[r2SCAN + spin-orbit coupling] Nb2PdS5 (C2/m), electrons (remark: The undoped crystal's own electrons and holes change the coefficient by 10 μV/K or more up to 10²⁰ per cm³ at 300 K, up to 10²¹ at 600 K and up to 10²¹ at 900 K, and the second set's often at heavier doping and lower temperature too. Those values, of which some even have their sign reversed, hang on the overlap, and on giving electrons and holes the same relaxation time. r2SCAN can close a real gap): Seebeck coefficient at 600 K and a carrier concentration of 1e+19 cm⁻³ = -9 μV/K